Relaxed structures from a DFT study of Cl on S's site beside Cl on S's site in the same plane in free-standing monolayer 2H-MoS2

They can include metastable forms and reference structures, such as a clean host or a free molecule. Learned potentials proposed many of the starting structures, and made any amorphous part.

A slab (Cl2Mo36S70, charge +2), relaxed in r2SCAN+rVV10:
108
Lattice="19.0338 0 0 -9.5169 16.4837 0 0 0 19" pbc="T T F"
S 6.34 1.837 7.878
S 9.522 1.835 7.875
S 12.705 1.84 7.89
S 15.89 1.846 7.914
S 3.154 1.854 7.901
S 1.587 4.578 7.913
S 4.759 4.583 7.886
S 7.932 4.582 7.873
S 11.105 4.583 7.879
S 14.281 4.595 7.901
S -3.186 7.306 7.896
S 0.011 7.297 7.898
S 3.177 7.324 7.886
S 6.348 7.328 7.874
S 9.517 7.328 7.874
S 12.685 7.327 7.884
S -4.763 10.068 7.878
S -1.587 10.057 7.881
S 1.59 10.067 7.878
S 4.764 10.073 7.875
S 7.933 10.073 7.877
S 11.099 10.072 7.878
S -6.352 12.82 7.881
S -3.177 12.818 7.876
S 0.002 12.817 7.875
S 3.18 12.822 7.878
S 6.352 12.82 7.885
S 9.515 12.818 7.889
S -7.954 15.567 7.901
S -4.772 15.574 7.882
S -1.587 15.57 7.875
S 1.596 15.571 7.878
S 4.777 15.574 7.893
S 7.951 15.564 7.909
S -0.017 1.826 7.964
S -1.598 4.565 7.963
Mo 3.16 0.007 9.447
Mo 6.342 0.003 9.432
Mo 9.52 0.002 9.431
Mo 12.697 0.003 9.441
Mo 4.763 2.754 9.447
Mo 7.933 2.751 9.431
Mo 11.105 2.753 9.436
Mo 6.351 5.499 9.435
Mo 9.516 5.498 9.432
Mo 12.679 5.499 9.449
Mo -1.587 8.224 9.444
Mo 1.594 8.242 9.446
Mo 4.766 8.244 9.436
Mo 7.932 8.242 9.433
Mo 11.098 8.243 9.436
Mo 14.266 8.245 9.446
Mo -3.175 10.984 9.433
Mo 0.002 10.984 9.432
Mo 3.178 10.988 9.433
Mo 6.347 10.986 9.437
Mo 9.516 10.984 9.44
Mo 12.685 10.986 9.436
Mo -4.763 13.736 9.435
Mo -1.587 13.735 9.43
Mo 1.59 13.736 9.432
Mo 4.765 13.734 9.441
Mo 15.874 0.003 9.465
Mo 17.427 2.735 9.499
Mo 1.596 2.761 9.481
Mo 14.284 2.756 9.461
Mo 0.018 5.496 9.479
Mo 3.185 5.501 9.457
Mo 15.832 5.509 9.478
Mo 7.931 13.725 9.456
Mo 11.102 13.728 9.451
Mo 9.518 16.454 9.484
S 3.195 1.834 11.011
S 6.356 1.832 10.992
S 9.517 1.832 10.989
S 12.682 1.833 11
S 15.834 1.817 11.032
S 1.619 4.597 11.02
S 4.781 4.586 11.003
S 7.935 4.58 10.99
S 11.089 4.58 10.997
S 14.243 4.59 11.019
S 0.013 7.343 11.009
S 3.19 7.341 11.003
S 6.352 7.329 10.993
S 9.513 7.327 10.992
S 12.674 7.334 11.002
S -3.188 7.351 11.009
S -4.763 10.081 10.995
S -1.586 10.07 10.99
S 1.591 10.081 10.993
S 4.762 10.074 10.993
S 7.931 10.068 10.994
S 11.101 10.07 10.995
S -6.339 12.811 10.997
S -3.172 12.819 10.988
S 0 12.819 10.986
S 3.172 12.819 10.991
S 6.339 12.806 11.002
S 9.519 12.802 11.007
S -7.913 15.543 11.014
S 7.926 15.537 11.023
S -4.758 15.568 10.993
S -1.586 15.568 10.986
S 1.586 15.567 10.99
S 4.756 15.56 11.004
Cl 0.006 1.82 11.127
Cl -1.594 4.593 11.123

A slab (Cl2Mo36S70, net moment 2 μB), relaxed in r2SCAN+rVV10:
108
Lattice="19.0338 0 0 -9.5169 16.4837 0 0 0 19" pbc="T T F"
S 15.771 1.778 7.801
S 6.342 1.834 7.896
S 9.505 1.829 7.882
S 12.656 1.825 7.87
S 3.169 1.857 7.92
S 1.612 4.592 7.94
S 4.77 4.586 7.911
S 7.937 4.583 7.894
S 11.109 4.585 7.892
S 14.29 4.596 7.908
S -3.171 7.302 7.921
S 0.022 7.31 7.92
S 3.185 7.331 7.911
S 6.355 7.332 7.898
S 9.526 7.331 7.896
S 12.697 7.328 7.904
S -4.757 10.068 7.902
S -1.587 10.055 7.904
S 1.588 10.069 7.897
S 4.766 10.076 7.894
S 7.941 10.078 7.896
S 11.108 10.076 7.9
S -6.348 12.824 7.902
S -3.18 12.815 7.894
S -0.009 12.81 7.887
S 3.165 12.81 7.883
S 6.354 12.822 7.893
S 9.523 12.826 7.905
S 4.738 15.541 7.871
S -7.951 15.58 7.922
S -4.774 15.575 7.904
S -1.599 15.563 7.887
S 1.569 15.557 7.876
S 7.955 15.571 7.91
S 0.018 1.848 7.967
S -1.562 4.586 7.966
Mo 17.28 2.652 9.327
Mo 7.933 2.747 9.447
Mo 11.089 2.742 9.438
Mo 14.241 2.729 9.426
Mo 9.524 5.497 9.448
Mo 3.174 10.99 9.448
Mo 6.351 10.993 9.449
Mo -1.591 13.732 9.444
Mo 1.578 13.73 9.438
Mo 4.748 13.726 9.439
Mo -0.009 16.478 9.437
Mo 3.155 16.473 9.428
Mo 6.313 16.462 9.427
Mo 3.166 0.01 9.471
Mo 6.342 0 9.451
Mo 4.775 2.749 9.468
Mo 1.643 2.791 9.498
Mo -3.174 5.499 9.49
Mo 0.068 5.521 9.498
Mo 3.203 5.511 9.483
Mo 6.362 5.501 9.456
Mo 12.691 5.495 9.458
Mo -4.756 8.244 9.467
Mo -1.58 8.229 9.471
Mo 7.941 8.247 9.452
Mo 11.109 8.244 9.456
Mo 1.597 8.254 9.468
Mo 4.774 8.252 9.456
Mo -6.342 10.99 9.456
Mo -3.172 10.986 9.454
Mo 0 10.986 9.451
Mo 9.523 10.992 9.457
Mo -7.927 13.736 9.468
Mo -4.76 13.737 9.455
Mo 7.932 13.736 9.46
Mo -9.512 16.48 9.492
S 3.211 1.835 11.036
S 6.362 1.827 11.012
S 9.514 1.823 10.998
S 12.668 1.818 10.988
S 15.812 1.803 10.99
S 4.796 4.585 11.024
S 7.946 4.578 11.006
S 11.101 4.57 11.002
S 14.259 4.554 11.006
S -3.179 7.336 11.028
S 6.36 7.334 11.011
S 9.523 7.326 11.008
S 12.687 7.325 11.017
S 0.024 7.357 11.036
S 3.198 7.354 11.024
S -4.757 10.079 11.015
S -1.584 10.074 11.012
S 1.592 10.09 11.013
S 4.766 10.085 11.007
S 7.935 10.077 11.009
S 11.107 10.075 11.013
S -6.338 12.818 11.015
S -3.171 12.82 11.006
S -0.004 12.821 11
S 3.164 12.821 10.999
S 6.337 12.822 11.004
S 9.516 12.818 11.018
S -7.924 15.556 11.029
S -4.756 15.568 11.012
S -1.587 15.564 11
S 1.577 15.562 10.99
S 4.737 15.555 10.989
S 7.903 15.566 11.007
S 1.646 4.612 11.051
Cl 0.074 1.818 11.199
Cl -1.561 4.648 11.196

A slab (Cl2Mo36S70), relaxed in r2SCAN+rVV10:
108
Lattice="19.0338 0 0 -9.5169 16.4837 0 0 0 19" pbc="T T F"
S 1.67 4.631 7.744
S 3.159 1.838 7.825
S 6.352 1.826 7.829
S 4.789 4.586 7.819
S 7.95 4.579 7.839
S 0 7.312 7.826
S 3.195 7.349 7.819
S 6.363 7.336 7.832
S 1.586 10.082 7.83
S 4.769 10.089 7.839
S -0.004 12.818 7.848
S -1.59 15.564 7.848
S 9.526 1.829 7.851
S 12.704 1.834 7.886
S 15.883 1.842 7.933
S 11.117 4.576 7.867
S 14.297 4.579 7.914
S -3.182 7.281 7.896
S 9.53 7.328 7.854
S 12.696 7.318 7.879
S -4.759 10.062 7.871
S -1.594 10.053 7.858
S 7.94 10.082 7.854
S 11.106 10.074 7.866
S -6.355 12.824 7.872
S -3.181 12.815 7.858
S 3.176 12.828 7.852
S 6.35 12.833 7.867
S 9.515 12.829 7.879
S -7.975 15.581 7.897
S -4.78 15.571 7.858
S 1.592 15.57 7.858
S 4.77 15.578 7.886
S 7.943 15.584 7.915
S -0.045 1.847 7.968
S -1.592 4.528 7.968
Mo 1.591 2.892 9.308
Mo 0.127 5.43 9.314
Mo 3.15 0.007 9.417
Mo 6.339 0.005 9.398
Mo 7.93 2.745 9.396
Mo 11.098 2.744 9.423
Mo 4.767 2.755 9.372
Mo 3.204 5.513 9.374
Mo 6.36 5.501 9.385
Mo 9.521 5.494 9.408
Mo 12.683 5.491 9.443
Mo -1.59 8.22 9.417
Mo 1.598 8.246 9.374
Mo 7.937 8.244 9.402
Mo 11.104 8.242 9.422
Mo 14.274 8.238 9.44
Mo 4.773 8.251 9.386
Mo -6.345 10.988 9.423
Mo -3.17 10.985 9.417
Mo 0.002 10.981 9.399
Mo 3.172 10.989 9.396
Mo 6.347 10.991 9.409
Mo 9.519 10.988 9.422
Mo -4.761 13.74 9.417
Mo -1.59 13.733 9.405
Mo 1.582 13.733 9.407
Mo 4.755 13.732 9.423
Mo 7.925 13.73 9.444
Mo 11.099 13.735 9.44
Mo -0.004 16.481 9.406
Mo 3.166 16.479 9.432
Mo 14.27 2.741 9.472
Mo 17.393 2.713 9.544
Mo 15.843 5.495 9.496
Mo 6.337 16.479 9.473
Mo 9.507 16.464 9.498
S 6.332 1.839 10.947
S 3.126 1.896 10.9
S 4.775 4.582 10.931
S 0.034 7.258 10.904
S 3.185 7.338 10.933
S 6.346 7.326 10.948
S 1.587 10.059 10.947
S 9.5 1.827 10.964
S 12.658 1.82 10.997
S 1.629 4.603 10.975
S 7.928 4.577 10.952
S 11.083 4.574 10.981
S 14.235 4.581 11.022
S 9.511 7.324 10.967
S 12.678 7.331 10.991
S -3.17 7.351 11.002
S -4.755 10.081 10.981
S -1.573 10.061 10.963
S 4.757 10.07 10.952
S 7.927 10.067 10.967
S 11.103 10.072 10.979
S -6.335 12.818 10.981
S -3.169 12.822 10.97
S -0.004 12.811 10.957
S 3.161 12.807 10.964
S 6.331 12.803 10.981
S 9.517 12.806 10.992
S 4.734 15.545 10.998
S 7.912 15.528 11.023
S -7.906 15.555 11.003
S -4.763 15.585 10.963
S -1.596 15.568 10.957
S 1.569 15.557 10.971
S 15.797 1.794 11.063
Cl -1.7 4.545 11.248
Cl -0.098 1.743 11.256

A slab (Cl2Mo36S70, charge +1, net moment 1 μB), relaxed in r2SCAN+rVV10:
108
Lattice="19.0338 0 0 -9.5169 16.4837 0 0 0 19" pbc="T T F"
S 6.337 1.836 7.847
S 9.517 1.836 7.836
S 12.695 1.842 7.835
S 15.875 1.837 7.838
S 7.928 4.583 7.844
S 11.105 4.588 7.845
S 6.344 7.326 7.848
S 9.517 7.329 7.846
S 1.587 10.065 7.848
S 4.761 10.069 7.845
S 7.934 10.072 7.847
S -3.177 12.818 7.844
S 0 12.815 7.838
S 3.177 12.818 7.837
S 6.355 12.818 7.848
S -1.591 15.569 7.838
S 1.591 15.57 7.833
S 4.772 15.566 7.837
S -0.002 1.808 7.922
S 3.15 1.851 7.88
S -1.606 4.593 7.916
S 1.576 4.571 7.898
S 4.75 4.581 7.862
S 14.282 4.606 7.867
S -3.184 7.314 7.872
S 0.008 7.298 7.878
S 3.171 7.317 7.862
S 12.688 7.332 7.856
S -4.761 10.071 7.852
S -1.588 10.058 7.853
S 11.102 10.073 7.851
S -6.349 12.82 7.853
S 9.521 12.817 7.858
S -7.948 15.564 7.875
S -4.772 15.574 7.854
S 7.959 15.56 7.871
Mo 3.164 0.002 9.423
Mo 6.344 0.001 9.4
Mo 9.519 0.002 9.389
Mo 12.696 0.004 9.389
Mo 7.933 2.749 9.397
Mo 11.104 2.75 9.394
Mo 17.434 2.745 9.376
Mo 4.764 2.75 9.419
Mo 14.27 2.76 9.398
Mo 3.177 5.497 9.435
Mo 6.347 5.497 9.407
Mo 9.515 5.497 9.401
Mo 12.68 5.504 9.416
Mo -1.588 8.232 9.421
Mo 1.592 8.245 9.419
Mo 4.762 8.242 9.408
Mo 7.931 8.241 9.404
Mo 11.099 8.244 9.409
Mo 14.268 8.249 9.421
Mo -3.173 10.987 9.405
Mo 0.001 10.987 9.4
Mo 3.175 10.989 9.398
Mo 6.346 10.985 9.402
Mo 9.517 10.984 9.41
Mo 12.688 10.988 9.408
Mo -4.76 13.736 9.405
Mo -1.586 13.736 9.394
Mo 1.589 13.737 9.389
Mo 4.761 13.735 9.396
Mo 7.935 13.724 9.419
Mo 11.106 13.726 9.423
Mo 6.354 16.471 9.402
Mo 1.59 2.749 9.463
Mo 0.005 5.497 9.46
Mo 15.839 5.519 9.45
Mo 9.527 16.452 9.457
S 9.521 1.829 10.949
S 12.688 1.831 10.95
S 15.864 1.833 10.935
S 0.003 12.825 10.949
S -1.58 15.568 10.949
S 1.591 15.57 10.942
S 3.202 1.83 10.984
S 6.36 1.828 10.961
S 1.608 4.592 10.999
S 4.778 4.582 10.977
S 7.935 4.577 10.958
S 11.092 4.575 10.959
S 14.245 4.577 10.974
S 3.185 7.34 10.977
S 6.349 7.328 10.963
S 9.513 7.325 10.961
S 12.676 7.333 10.973
S -3.189 7.355 10.988
S 0.014 7.351 10.982
S -4.76 10.085 10.968
S -1.584 10.078 10.963
S 1.591 10.087 10.962
S 4.759 10.077 10.959
S 7.928 10.069 10.962
S 11.102 10.072 10.966
S -6.335 12.812 10.969
S -3.167 12.823 10.956
S 3.172 12.824 10.95
S 6.336 12.811 10.961
S 9.518 12.804 10.976
S -7.911 15.537 10.991
S 7.913 15.541 10.978
S -4.752 15.567 10.964
S 4.756 15.566 10.952
Cl 0.074 1.787 11.167
Cl -1.587 4.65 11.152

A slab (Cl2Mo36S70, charge +1, net moment 1 μB), relaxed in r2SCAN+rVV10:
108
Lattice="19.0338 0 0 -9.5169 16.4837 0 0 0 19" pbc="T T F"
S 6.343 1.836 7.874
S 9.517 1.832 7.872
S 12.689 1.833 7.889
S 15.845 1.821 7.886
S 3.163 1.858 7.889
S 1.617 4.596 7.895
S 4.772 4.586 7.882
S 7.939 4.582 7.872
S 11.11 4.58 7.879
S 14.288 4.585 7.907
S -3.176 7.294 7.898
S 0.019 7.304 7.888
S 3.186 7.334 7.882
S 6.355 7.332 7.872
S 9.524 7.329 7.873
S 12.693 7.322 7.885
S -4.759 10.065 7.877
S -1.586 10.053 7.88
S 1.59 10.069 7.874
S 4.766 10.078 7.872
S 7.937 10.077 7.873
S 11.104 10.074 7.875
S -6.352 12.824 7.878
S -3.179 12.816 7.871
S -0.003 12.814 7.87
S 3.173 12.82 7.872
S 6.35 12.825 7.88
S 9.515 12.825 7.886
S -7.96 15.58 7.899
S -4.776 15.577 7.88
S -1.593 15.568 7.87
S 1.585 15.567 7.873
S 4.76 15.566 7.889
S 7.943 15.575 7.908
S -0.016 1.857 7.971
S -1.572 4.55 7.97
Mo 3.157 0.013 9.444
Mo 6.341 0.004 9.429
Mo 7.933 2.749 9.428
Mo 11.096 2.747 9.435
Mo 4.769 2.751 9.441
Mo 6.36 5.502 9.431
Mo 9.522 5.498 9.431
Mo 12.684 5.493 9.449
Mo -1.582 8.221 9.443
Mo 1.596 8.248 9.441
Mo 7.939 8.246 9.429
Mo 11.105 8.244 9.434
Mo 14.274 8.24 9.445
Mo 4.773 8.251 9.431
Mo -6.346 10.988 9.432
Mo -3.173 10.984 9.43
Mo 0.002 10.983 9.428
Mo 3.175 10.989 9.428
Mo 6.35 10.991 9.431
Mo 9.52 10.989 9.435
Mo -4.763 13.737 9.43
Mo -1.591 13.733 9.424
Mo 1.583 13.733 9.426
Mo 4.756 13.73 9.436
Mo 11.102 13.736 9.446
Mo -0.004 16.482 9.426
Mo 3.165 16.479 9.439
Mo 14.268 2.739 9.463
Mo 17.335 2.681 9.48
Mo 1.63 2.802 9.455
Mo 0.069 5.504 9.454
Mo 3.202 5.511 9.451
Mo 15.843 5.497 9.478
Mo 7.928 13.732 9.45
Mo 6.334 16.481 9.464
Mo 9.51 16.465 9.479
S 3.191 1.842 11.004
S 6.355 1.83 10.989
S 9.51 1.827 10.986
S 12.664 1.824 11
S 1.644 4.612 11.021
S 4.792 4.586 10.996
S 7.94 4.58 10.987
S 11.092 4.577 10.995
S 14.249 4.579 11.016
S -3.18 7.34 11.007
S 0.019 7.336 11.004
S 6.358 7.333 10.988
S 9.519 7.328 10.988
S 12.681 7.332 10.999
S 3.196 7.351 10.996
S -4.759 10.079 10.99
S -1.585 10.068 10.986
S 1.591 10.082 10.989
S 4.764 10.08 10.987
S 7.934 10.073 10.989
S 11.105 10.074 10.991
S -6.339 12.816 10.991
S -3.173 12.819 10.983
S -0.005 12.817 10.981
S 3.165 12.816 10.986
S 6.338 12.811 10.996
S 9.518 12.81 11
S 4.739 15.549 11.001
S 7.918 15.544 11.017
S -7.921 15.554 11.008
S -4.761 15.571 10.986
S -1.591 15.565 10.981
S 1.575 15.561 10.987
Cl -0.01 1.827 11.13
S 15.79 1.79 11.063
Cl -1.595 4.573 11.13

A slab (Cl2Mo36S70, charge +1, net moment 1 μB), relaxed in HSE06:
108
Lattice="18.902 0 0 -9.451 16.3696 0 0 0 19" pbc="T T F"
S 3.14 1.849 7.911
S 6.297 1.824 7.89
S 9.448 1.819 7.885
S 12.596 1.819 7.901
S 15.726 1.804 7.896
S 11.032 4.548 7.892
S 1.607 4.565 7.927
S 4.739 4.554 7.902
S 7.883 4.55 7.887
S 14.19 4.553 7.922
S -3.152 7.24 7.914
S 0.021 7.251 7.91
S 3.164 7.282 7.902
S 6.31 7.28 7.888
S 9.457 7.278 7.886
S 12.605 7.27 7.898
S -4.726 9.994 7.89
S -1.576 9.981 7.896
S 1.577 9.997 7.889
S 4.732 10.007 7.886
S 7.881 10.007 7.885
S 11.027 10.003 7.886
S -6.309 12.735 7.889
S -3.158 12.727 7.884
S -0.006 12.724 7.882
S 3.148 12.728 7.883
S 6.304 12.735 7.89
S 9.449 12.738 7.896
S -7.906 15.475 7.912
S -4.745 15.471 7.895
S -1.585 15.459 7.883
S 1.571 15.457 7.884
S 4.723 15.456 7.9
S 7.887 15.469 7.92
S -0.017 1.854 7.987
S -1.555 4.515 7.989
Mo 6.296 0.003 9.435
Mo 7.877 2.729 9.435
Mo 11.016 2.727 9.439
Mo 6.317 5.464 9.441
Mo 9.456 5.459 9.436
Mo 4.74 8.195 9.44
Mo 7.884 8.189 9.434
Mo 11.028 8.187 9.438
Mo 14.176 8.182 9.45
Mo -3.153 10.907 9.435
Mo 0 10.907 9.435
Mo 3.152 10.913 9.434
Mo 6.305 10.916 9.435
Mo 9.454 10.913 9.437
Mo 12.6 10.912 9.435
Mo -7.877 13.642 9.448
Mo -4.732 13.642 9.434
Mo -1.582 13.637 9.429
Mo 1.569 13.637 9.43
Mo 4.72 13.632 9.438
Mo -0.007 16.366 9.431
Mo 3.139 16.362 9.442
Mo 3.134 0.014 9.453
Mo 4.738 2.732 9.454
Mo 14.162 2.718 9.469
Mo 17.198 2.653 9.489
Mo 1.625 2.782 9.478
Mo 0.071 5.472 9.478
Mo 3.183 5.475 9.466
Mo 12.596 5.454 9.454
Mo 15.734 5.457 9.486
Mo -1.571 8.164 9.454
Mo 1.585 8.193 9.453
Mo 7.871 13.638 9.451
Mo 6.284 16.362 9.468
Mo 9.444 16.354 9.482
S 3.178 1.825 11.014
S 6.314 1.816 10.99
S 9.443 1.812 10.983
S 12.569 1.808 10.997
S 7.887 4.548 10.986
S 11.014 4.544 10.992
S 14.147 4.546 11.014
S 1.64 4.584 11.03
S 4.764 4.555 11.001
S -3.16 7.29 11.007
S 0.02 7.296 11.013
S 3.177 7.304 11.001
S 6.316 7.284 10.987
S 9.454 7.279 10.985
S 12.592 7.281 10.995
S -4.728 10.009 10.987
S -1.576 10.001 10.985
S 1.579 10.016 10.99
S 4.732 10.013 10.985
S 7.88 10.005 10.984
S 11.027 10.005 10.985
S -6.297 12.727 10.986
S -3.153 12.73 10.979
S -0.007 12.729 10.978
S 3.141 12.728 10.983
S 6.293 12.723 10.99
S 9.451 12.722 10.993
S -7.869 15.445 11.005
S 4.701 15.437 10.996
S 7.861 15.436 11.01
S -4.728 15.461 10.985
S -1.581 15.455 10.978
S 1.561 15.451 10.983
Cl -0.006 1.819 11.118
S 15.664 1.768 11.065
Cl -1.575 4.542 11.117

A slab (Cl2Mo36S70), relaxed in HSE06:
108
Lattice="18.902 0 0 -9.451 16.3696 0 0 0 19" pbc="T T F"
S 1.62 4.638 7.706
S 3.132 1.823 7.758
S 6.303 1.816 7.769
S 9.459 1.819 7.792
S 12.621 1.821 7.826
S 7.893 4.548 7.781
S 11.047 4.545 7.81
S 4.745 4.56 7.76
S -3.151 7.228 7.836
S 0.008 7.279 7.779
S 3.169 7.308 7.767
S 6.316 7.287 7.776
S 9.466 7.276 7.796
S 12.614 7.265 7.821
S -4.725 9.992 7.813
S -1.582 9.993 7.801
S 1.576 10.019 7.778
S 4.734 10.019 7.783
S 7.886 10.009 7.797
S 11.032 10.001 7.809
S -6.312 12.734 7.818
S -3.162 12.732 7.801
S -0.006 12.736 7.79
S 3.152 12.743 7.793
S 6.304 12.739 7.807
S 9.451 12.734 7.822
S -4.756 15.465 7.804
S -1.583 15.461 7.79
S 1.579 15.465 7.799
S 4.737 15.467 7.826
S -0.035 1.803 7.895
S 15.79 1.818 7.88
S -1.563 4.474 7.917
S 14.208 4.547 7.855
S -7.926 15.468 7.853
S 7.893 15.47 7.868
Mo 1.556 2.88 9.205
Mo 6.289 0.008 9.332
Mo 9.445 0 9.339
Mo 4.726 2.739 9.299
Mo 7.872 2.727 9.328
Mo 0.095 5.462 9.303
Mo 3.174 5.486 9.31
Mo 6.313 5.464 9.317
Mo 9.458 5.455 9.342
Mo 1.587 8.202 9.323
Mo 4.738 8.198 9.324
Mo 7.883 8.185 9.337
Mo 0.002 10.915 9.336
Mo 3.151 10.919 9.332
Mo 6.302 10.912 9.342
Mo -1.582 13.643 9.34
Mo 1.57 13.642 9.34
Mo 3.119 0.006 9.357
Mo 11.024 2.725 9.355
Mo 14.177 2.724 9.402
Mo 12.605 5.451 9.378
Mo 15.75 5.452 9.422
Mo -4.72 8.179 9.371
Mo -1.57 8.171 9.352
Mo 11.031 8.182 9.356
Mo -6.299 10.908 9.359
Mo -3.15 10.912 9.351
Mo 9.454 10.907 9.357
Mo -4.731 13.646 9.354
Mo 4.721 13.636 9.356
Mo 7.868 13.623 9.377
Mo 11.02 13.634 9.381
Mo 3.145 16.364 9.364
Mo 6.289 16.355 9.41
Mo 17.316 2.646 9.483
Mo 9.436 16.343 9.457
S 3.075 1.897 10.811
S 6.279 1.831 10.87
S 9.433 1.817 10.888
S 12.575 1.808 10.919
S 4.737 4.549 10.852
S 7.871 4.546 10.875
S 11.011 4.542 10.905
S 14.156 4.546 10.945
S 1.613 4.566 10.89
S -3.14 7.296 10.924
S 0.036 7.27 10.868
S 3.166 7.291 10.869
S 6.303 7.274 10.874
S 9.448 7.271 10.892
S 12.597 7.279 10.916
S -4.72 10.008 10.906
S -1.565 10.002 10.89
S 1.58 10.008 10.879
S 4.724 10.003 10.881
S 7.873 9.994 10.893
S 11.028 9.998 10.905
S -6.29 12.724 10.91
S -3.149 12.737 10.896
S -0.005 12.732 10.885
S 3.138 12.725 10.891
S 6.284 12.709 10.907
S 9.448 12.709 10.922
S -7.847 15.438 10.939
S 4.697 15.434 10.926
S -4.733 15.48 10.891
S -1.588 15.466 10.882
S 1.557 15.454 10.895
S 15.69 1.78 10.981
S 7.843 15.395 10.952
Cl -1.559 4.557 11.077
Cl -0.202 1.635 11.294

A slab (Cl2Mo36S70, charge -1, net moment 1 μB), relaxed in r2SCAN+rVV10:
108
Lattice="19.0338 0 0 -9.5169 16.4837 0 0 0 19" pbc="T T F"
S 3.173 1.817 7.745
S 1.646 4.63 7.673
S 6.357 1.821 7.762
S 9.527 1.829 7.786
S 12.704 1.836 7.81
S 4.779 4.582 7.751
S 7.945 4.577 7.775
S 11.116 4.578 7.803
S 14.29 4.586 7.845
S -3.183 7.294 7.829
S -0.012 7.324 7.762
S 3.184 7.347 7.755
S 6.356 7.334 7.769
S 9.527 7.328 7.793
S 12.694 7.325 7.815
S -4.759 10.067 7.811
S -1.596 10.062 7.797
S 1.583 10.086 7.768
S 4.764 10.087 7.777
S 7.938 10.081 7.794
S 11.106 10.075 7.807
S -6.353 12.824 7.814
S -3.179 12.817 7.799
S -0.004 12.822 7.786
S 3.175 12.83 7.787
S 6.352 12.833 7.804
S 9.519 12.826 7.817
S -7.971 15.574 7.844
S -4.775 15.564 7.795
S -1.587 15.563 7.785
S 1.593 15.571 7.792
S 4.771 15.578 7.81
S -0.016 1.802 7.852
S 15.902 1.854 7.867
S -1.606 4.523 7.897
S 7.954 15.584 7.856
Mo 1.584 2.866 9.214
Mo 6.342 0.002 9.335
Mo 4.768 2.748 9.298
Mo 7.93 2.743 9.331
Mo 0.099 5.447 9.257
Mo 3.188 5.505 9.302
Mo 6.352 5.497 9.318
Mo 9.517 5.493 9.344
Mo 1.59 8.249 9.31
Mo 4.764 8.248 9.321
Mo 7.931 8.242 9.34
Mo 0.001 10.987 9.338
Mo 3.17 10.991 9.333
Mo 6.343 10.99 9.345
Mo -1.588 13.735 9.345
Mo 1.584 13.736 9.342
Mo -0.002 16.482 9.342
Mo 3.158 -0.001 9.355
Mo 12.688 -0.001 9.36
Mo -1.529 2.698 9.43
Mo 11.1 2.741 9.355
Mo 14.258 2.757 9.391
Mo 12.682 5.498 9.377
Mo 15.833 5.512 9.424
Mo -4.759 8.242 9.377
Mo -1.594 8.23 9.357
Mo 11.102 8.243 9.361
Mo -6.344 10.989 9.364
Mo -3.169 10.99 9.358
Mo 9.517 10.988 9.362
Mo -4.757 13.74 9.359
Mo 4.754 13.736 9.356
Mo 7.931 13.727 9.38
Mo 11.1 13.73 9.383
Mo 6.34 16.472 9.392
Mo 9.517 16.473 9.451
S 3.119 1.893 10.823
S 0.028 7.271 10.845
S 6.33 1.838 10.88
S 9.503 1.827 10.898
S 12.669 1.822 10.927
S 15.848 1.819 10.939
S 1.6 4.578 10.895
S 4.76 4.575 10.859
S 7.921 4.575 10.885
S 11.083 4.573 10.913
S 14.236 4.582 10.949
S 3.173 7.327 10.865
S 6.338 7.321 10.882
S 9.507 7.322 10.903
S 12.678 7.333 10.928
S -3.172 7.355 10.944
S -4.754 10.082 10.92
S -1.574 10.068 10.904
S 1.586 10.063 10.884
S 4.752 10.068 10.888
S 7.922 10.065 10.903
S 11.101 10.071 10.918
S -6.333 12.817 10.922
S -3.166 12.825 10.911
S 0 12.816 10.896
S 3.163 12.812 10.899
S 6.33 12.805 10.914
S 9.515 12.805 10.934
S -7.898 15.55 10.946
S -4.757 15.584 10.903
S -1.591 15.571 10.895
S 1.576 15.562 10.902
S 4.74 15.555 10.927
S 7.903 15.527 10.953
Cl -1.688 4.591 11.226
Cl -0.097 1.663 11.327
